Calculated properties

formula; system; theory; remark; result
elementary step Ti(CH3)2(ads) + H(ads) → Ti(CH3)(ads) + CH4(ads) on the Al-terminated (110) surface of Al3Ti; -; RPBE//rev-vdW-DF2; "the saddle is only one stage's, and another may be higher; a lower minimum lies just before the saddle; DFT didn't follow the whole path"; E_act vs. separately adsorbed reactants 0.59 eV
rearranged form of fluorinated wurtzite ZnO(10-10), with F, after adsorbing 0.7 HF per nm²; removal of one surface atom as ZnF2(g), 1.34 nm² cell; RPBE//r2SCAN+rVV10; "not checked against measurements; a rebuilt layer, which a real surface needn't reach; an upper bound"; energy cost of removal at the easiest site found, with any ligands abstracted from the surface 2.07 eV